DFT results

HSE run on C-type Y2O3, oxygen interstitial neighboring germanium replacing yttrium (O_{i}–Ge_{Y}), charge 0, spin 1/2, on the Y site with 6 O at a mean 2.28 Å, about C1 symmetry, nucleus: Y with 7 O at 2.17 to 3.03 Å, 2.17 Å from the atom with the most spin (remark: this charge is never the stable one; the isotropic part lacks core polarization) finished: ⁸⁹Y Fermi contact coupling a_iso = 4.39 MHz, A_dip(⁸⁹Y) (A∥ = A_iso + 2A_dip) = -0.33 MHz